{"compound": "ZrSc2Pt3Pd3In3", "space_group": "No. 44", "method": "GAM", "remark": "doubtful: the cell and its end members may not have kept one structure", "ΔH_mix relative to ScPtPdIn (F-43m) and ZrPtPdIn (F-43m) [meV/atom]": 1.537}